{"formula": "monoclinic zirconia", "case": "gold atom occupying a zirconium lattice site (Au_Zr), charge 0, spin 1/2, about C1 symmetry, nucleus: Zr with 7 O at 2.08 to 2.18 Å, 2.08 Å from the atom with the most spin", "xc": "DD-PBE0 on HSE06 geometries", "remark": "this charge is never the stable one; the isotropic part is numerically unsure by about 3 MHz; the isotropic part lacks core polarization", "⁹¹Zr isotropic hyperfine coupling constant [MHz]": 12.8}